| compound | space group | system | method | mean nearest-neighbor separation [Å] | slab thickness between the outermost nuclei [Å] | shortest nearest-neighbor distance [Å] |
|---|---|---|---|---|---|---|
| SnAg4Sb | P4/mmm | (110) face, thickness t = 10.5 Å | DFT (r2SCAN) | 2.846 | 8.232 | 2.833 |
| Pd5Pt2 | C2/m | (001) face, thickness t = 18.2 Å | DFT (r2SCAN) | 2.722 | 17.23 | 2.670 |
| La2GdO3 | P-3m1 | (10-10) face, thickness t = 6.1 Å | DFT-PBEsol | 2.296 | 5.023 | 2.162 |
| Mg2IrSi2 | P4/mbm | (100) surface, 12.4 Å film | DFT (r2SCAN) | 2.483 | 11.25 | 2.307 |